At the r2SCAN+rVV10 level, the barium strontium nickel germanide BaSrNiGe in R3m, No. 160 shows an absolute value of eQV_zz/h at the strontium nucleus of 4.02 MHz, a frequency of the uppermost Sr NQR line of 0.670 MHz, an electric field gradient (EFG) V_zz at nickel nuclei of 3.53 ×10²¹ V/m², an asymmetry parameter η of the Ni EFG tensor of 0.00, an absolute value of eQV_zz/h at the nickel nucleus of 13.8 MHz and a frequency of the uppermost Ni NQR line of 6.92 MHz.
According to DFT (r2SCAN), SrCa2Ga2 intermetallic in P4/mbm, No. 127 has an absolute value of eQV_zz/h at the calcium nucleus of 2.23 MHz, a frequency of the uppermost Ca NQR line of 0.474 MHz, an electric field gradient (EFG) V_zz at gallium nuclei of -6.58 ×10²¹ V/m², an asymmetry parameter η of the Ga EFG tensor of 0.84, an absolute value of eQV_zz/h at the gallium nucleus of 27.2 MHz and a frequency of the uppermost Ga NQR line of 15.1 MHz.